Simulation summary

Formula & Space group & Functional & Remark & Result \\
\hline
hexagonal KCdP & P-6m2 & r2SCAN & - & hole mass (harmonic mean over directions) 0.211 m_e \\
triclinic CoC2N2S2 & P-1 & vdW-DF-C09 & doubtful: the gap is so narrow that the bands may be inverted & hole mass (harmonic mean over directions) 1.523 m_e \\
tetragonal Sr2HgP2 & I4/mmm & BLYP & - & hole mass (harmonic mean over directions) 0.425 m_e; elastic constant C11 68.01 GPa; elastic constant C12 19.15 GPa; elastic constant C13 6.37 GPa; elastic constant C33 84.12 GPa \\
orthorhombic Cs2NaAlBr3F3 & Fmm2 & LDA & doubtful & hole mass (harmonic mean over directions) 1.010 m_e \\